Simulation summary

[r2SCAN+rVV10 on r2SCAN geometries] initially bare Si(100), with buckled dimers (p(2×2)), then modified (added H: 10.2 per nm²), recoil ejection of H from the surface, kick along the outward normal to the H atom, which has 1 H-Si bond to the surface and is outermost, 1.18 nm² cell at 0 K (remark: the same calculation in r2SCAN missed its lab check on differences between elements' cohesive energies): energy to remove a neutral H atom to infinity without relaxation = 3.51 eV
[DFT (r2SCAN)] aminated monoclinic HfO2(001), with 3.8 bridging NH2 and 3.8 bridging OH per nm², recoil ejection of O from the surface, kick along the outward normal to the O atom, which has 2 O-Hf bonds to the surface and lies 1.25 Å below the highest atom, 1.06 nm² cell at 0 K: pre-kick mean O-Hf bond length to the surface = 2.00 Å, initial Bader charge of the O recoil atom = -1.25 e, avg. Bader charge (bonded Hf neighbors, pre-kick) = 2.58 e
[HSE06 ΔSCF on r2SCAN geometries] amorphous gallium zinc oxide with an atomic Ga:Zn ratio of 1:5, Zn atom (with a share of the trapped electrons; neighbours O at 2.01 and 2.04 Å; H at 1.77 Å; nearest metal Ga at 2.41 Å; 1.25 Å from the defect) at an O vacancy with one H 2.3 Å away (charge -1; as H on metal; the missing O was bonded to 1 Ga and 3 Zn; the metals nearest to the vacant site are Zn at 1.3 Å, Ga at 1.5 Å, Zn at 2.0 Å, Zn at 2.4 Å and Zn at 3.5 Å) (remark: not checked against measurements; a learned potential made the glass; metals trap two of the electrons, and in HSE06 such forms are almost never as stable as charge +1; without the cell's charged background, about 0.2 eV higher per unit of positive charge): Zn 2p core-level binding energy shift relative to the Zn average in the defect-free film = 0.17 eV
[hybrid DFT (HSE06)] 4H-SiC [P63mc, hexagonal], (B_Si + F_i) complex, 4H polytype, charge -1, spin 1/2, on the quasi-cubic site of Si, about C1 symmetry, nucleus: Si with 4 C at 1.83 to 1.89 Å, 4.29 Å from the atom with the most spin (remark: this charge is never the stable one; the isotropic part lacks core polarization): ²⁹Si A-tensor principal component of least magnitude = -25.5 MHz, median-magnitude eigenvalue of A(²⁹Si) = -25.7 MHz, ²⁹Si A-tensor eigenvalue of greatest magnitude = -34.8 MHz
[DFT (r2SCAN)] titanium impurity at the CSL Σ9 (114)[1-10] symmetric tilt boundary in fcc iridium, Ir substitutional site, 1.7 Å off the boundary plane, 1 solute/1.25 nm² (remark: this method missed its lab check): ΔE_seg (bulk Ir substitutional reference, negative = exothermic segregation) = -0.04 eV
[RPBE ΔSCF on r2SCAN+rVV10 geometries] Mo(110) with one threefold-site O atom per two top-layer Mo atoms (2×1 periodicity), Cl atom (in Cl4W; bonded to W, and to Mo of the surface) of reacted WCl5 (split into Cl4W (on Mo and O) and Cl (on Mo)), surface coverage 0.89 nm⁻² (remark: not checked against measurements; other products may be lower): BE(Cl 2p3/2) + Φ(adsorbate-free surface) − BE(Cl 2p3/2, Cl bonded to H in HCl gas) = -3.59 eV
[optB86b-vdW on r2SCAN geometries] Zr [P63/mmc, hexagonal], scandium diffusion by exchange with a vacancy, replacing zirconium, with a zirconium-site vacancy as its partner (remark: the same calculation in r2SCAN missed its lab check on differences between solutes): Q with thermal equilibrium vacancies = 2.80 eV, Ea for diffusion at constant cv = 0.63 eV
[PBE0-D3(BJ)/SMD//B3LYP-D4] cleavage of the Si–N bond of the silicon nitride cluster model SiF3-N(SiH3)2 by HF in aqueous solution, 6 additional explicit water molecules, 1 M etchant, associative mechanism (remark: this method missed its lab check; ωB97M-V's Si-N barriers are far below those from measured etch rates): ΔG‡ at 25 °C (maximum rise in G from the reactants or any prior minimum) = 36.0 kJ/mol, base-10 logarithm of the per-bond Eyring rate in s⁻¹ at 25 °C and an etchant concentration of 1 mol L⁻¹ = 6.5
[rev-vdW-DF2] α-cristobalite SiO2(101) with a single-silanol density of 4.9 nm⁻², band of the Si-O stretch of OH bonded to Si (mixed with the motion of the slab's own bonds; the lower in wavenumber of 2 such; 2 modes per cell) at the reacting site after the step O-H* + SiMe3(NEt2) → O-SiMe2(NEt2)* + CH4, 1.6 nm² surface cell (remark: not checked against measurements; the product may have lower forms): out-of-plane IR intensity per cell = 83 km/mol
[r2SCAN ΔSCF on r2SCAN+rVV10 geometries] clean Ta(110) surface, C atom (in C5H12AlO; bonded to 2 H and Al, and to 3 Ta of the surface) of reacted AlMe2(OiPr) (split into C5H12AlO (on Ta) and H (on Ta)), surface coverage 0.81 nm⁻² (remark: not checked against measurements; other products may be lower): C 1s CLS (reference: C bonded to 3 H and Al in gas-phase Al(CH3)2(OiPr), work function φ of the adsorbate-free surface added) = -1.36 eV, initial-state part of the C 1s shift (relative to C bonded to 3 H and Al in gaseous AlMe2(OiPr), after adding the adsorbate-free surface's work function) = 2.19 eV, final-state (screening) part of the C 1s shift (relative to C bonded to 3 H and Al in gaseous AlMe2(OiPr), after adding the adsorbate-free surface's work function) = -3.55 eV
[r2SCAN+rVV10 on rev-vdW-DF2 geometries] bare TiO2(110) in the rutile structure, ordered monolayer of the alcohol C12H26O (R-OH → RO* + H*, R = dodecyl, H* on a surface anion), molecular coverage 3.49 nm⁻², 2 per periodic cell (remark: not checked against measurements; sensitive to the slab's thickness; protons moved, so the layer isn't quite the equation's product): reaction energy per molecule relative to the uncoated surface and gas-phase molecules (negative = favorable) = -2.27 eV
[optB88-vdW//rev-vdW-DF2] HCOOH* dissociation to HCO* + OH* on Ru(0001) with 0.6 p-cymene/nm² preadsorbed, 1.59 nm² cell, cymene: p-cymene (remark: the same calculation in rev-vdW-DF2 missed its lab check on clean surfaces' barriers): activation energy from the adsorbed reactant = 0.25 eV
[hybrid DFT (HSE06)] h-BN, (Be_B + Be_B) complex, at the measured lattice, charge 0, spin 1, about C1 symmetry, nucleus: B with 3 N at 1.40 to 1.47 Å, 3.13 Å from the atom with the most spin: CQ(¹¹B) = 3.66 MHz, EFG asymmetry (Vxx − Vyy)/Vzz = 0.32, Voronoi spin population of the atom = -0.019 electrons, l = 0 projected spin population in the atom's PAW sphere = -0.005 electrons, PAW-sphere p spin population of the atom = -0.023 electrons
[DFT (r2SCAN)] GaN, (Cd_Ga + Si_Ga) complex, charge 0, C1 symmetry, local vibrational mode: the 8th highest of 10 found about its light atoms, in a phonon gap (remark: the defect has a further local mode, which wasn't calculated): fraction of the mode's kinetic energy localized on the defect's Si atom = 0.42, modal KE fraction (N neighbour, 1.73 Å from defect Si) = 0.11, fraction of the mode's kinetic energy on an N atom 1.78 Å from the defect's Si (larger fraction of 2 such atoms) = 0.08, fractional contribution to the mode kinetic energy from a Ga atom in the neighbourhood of the defect = 0.07, modal KE fraction (N neighbour, 1.79 Å from defect Si) = 0.06, KE(N)/KE(mode) for N at 1.78 Å from defect Si (lower ratio of 2 such atoms) = 0.05
[HSE06 ΔSCF] amorphous SiO2 on β-Ga2O3(-201), Si atom (bonded to 4 O at 1.61 to 1.73 Å; 2.9 Å from the defect's centre; 0.3 Å into the amorphous SiO2 from the interface) at an O vacancy (charge +2; 1.3 Å into the amorphous SiO2 from the interface) in a stack (remark: atoms' shifts narrowly missed their lab check; one small model of the interface; includes a wider rearrangement of the stack; atoms move off their sites; the frozen core made Si's shifts 12% too large in test molecules): defect-induced shift in the Si 2p binding energy of the same atom = 0.78 eV
[r2SCAN+rVV10] N atom adsorbed on the surface of a freestanding 1T-HfSe2 monolayer (remark: the same atoms are lower as another defect; not checked against measurements): formation energy of the neutral defect relative to gas-phase N2 = 3.13 eV
[a mean-field microkinetic model on r2SCAN+rVV10//rev-vdW-DF2 (worse than guessing on published processes)] thermal ALD of Mo2N on Mo/N-terminated β-Mo2N(001) from Mo((CH3)3CN)2(N(CH3)2)2, then (CH3)2NNH2, doses: 10 Pa for 2 s then 100 Pa for 10 s, with 5 s purges (remark: this model missed its lab check; the model lacks some of a nitride's states, so a lack of growth may be false; the model has no sink for the precursor's carbon, so any that stays limits growth; saturation is unsure, as dense layers rebuild the surface; no growth of Mo2N, with solid C favoured; that may be false, as this functional puts deposition too far uphill): net GPC (Mo, 400 °C) = 0.00 atoms/nm², net GPC (N, 400 °C) = 0.00 atoms/nm²
[PBEsol ΔSCF on r2SCAN geometries] hexagonal La2O3 [P-3m1], Ge on La's site next to Si on La's site, charge 0, atom: Si with 4 O at 1.64 to 1.67 Å, part of the defect (remark: such values missed their lab check; the frozen core may make Si's shifts 10 to 20% too large): Si 2p XPS chemical shift vs. Si on the La site (q = +1) = -0.34 eV
[DFT (r2SCAN)] rearranged form of amorphous InGaZnO4 with OH, then modified (added HCl: 1.7 per nm²), recoil ejection of GaCl from the surface, kick along the outward normal to the group GaCl as a whole, which has 3 Ga-O bonds to the surface and whose Ga lies 1.71 Å below the highest atom, 1.16 nm² cell at 0 K (remark: a learned potential made the glass): pre-kick mean Ga-O bond length to the surface = 1.86 Å, Ga-Cl bond length within the group before the kick = 2.18 Å, net Bader charge on the group before the kick = 1.24 e, initial Bader charge of the Ga recoil atom = 1.85 e, avg. Bader charge (bonded O neighbors, pre-kick) = -1.31 e
[a mean-field microkinetic model on rev-vdW-DF2 (worse than guessing on published processes)] thermal ALD Rh on Rh(111), pulse sequence [RhCl(PF3)2]2 → (CH3)2NNH2, doses: 10 Pa for 2 s then 100 Pa for 10 s, with 5 s purges (remark: this model missed its lab check; whether it grows is reversed if a metal atom can join or leave the film with one halogen; self-limited growth, with solid C favoured; not yet steady): net GPC (Rh, 300 °C) = 3.7 atoms/nm²
[RPBE on r2SCAN geometries] Sb on Zr's site in amorphous Ni50Zr50, mean over sites (remark: not checked against measurements; a learned potential made the glass; only 2 sites gave a value): ΔE_sub, reference: bulk Sb, bulk Zr = -0.51 eV
[RPBE on r2SCAN geometries] IrSi [Pnma], interstitial Nb (remark: not checked against measurements; it pushes an atom of Ir off its site): Nb defect formation energy (reference: elemental bulk Nb) = 1.95 eV
[r2SCAN+rVV10] parallel bilayer of CdI2-type ZnCl2 on GaS in AbbA AbC stacking, site letters run upward, cations lowercase and anions uppercase, layers constrained to equal in-plane lattice constants (remark: not checked against measurements): ΔE relative to the AbbA BcA configuration = 53.53 meV per unit cell, vertical distance between the nearest atomic planes of adjacent layers = 3.733 Å, electrostatic potential step Δφ across the slab (vacuum above minus below) = 26.0 mV
[r2SCAN on HSE06 geometries] β-Si3N4 [P63/m], Si on N's site next to Ti on Si's site, charge 0, spin 1/2, on the N site with 3 Si at a mean 1.73 Å, about Cs symmetry, nucleus: Si with 3 N at 1.85 to 1.99 Å, part of the defect, 2.64 Å from the atom with the most spin: Voronoi spin population of the atom = 0.014 electrons